First-principles data

monoclinic GaInNAs [No. 6] by PBE → average distance between each In atom and its closest neighbour 2.231 Å, average distance between each Ga atom and its closest neighbour 1.997 Å